Calculated properties

HSE06+D3 gives Hg₂GeSe₄ (I4̄) a net moment of 0.00 μB/atom.
r²SCAN gives the (110) face of Zn₃Mn₂Ta₄O₁₆ (P1) a surface energy of 1.04 J/m2.
r²SCAN gives ScFe10Si2 (Immm) an elongation of the equilibrium shape of 1.011, a flatness of the equilibrium shape of 1.02, a share of the equilibrium shape on its main form of face of 16 %, a mean surface energy of the equilibrium shape of 2.21 J/m², a formation energy of a 5 nm particle of 0.022 eV per atom and a sphericity of the equilibrium shape of 0.97.
r2SCAN+U predicts that the (103) surface of Mg2FeF6 (P42/mnm) has a surface energy of 0.79 J/m2.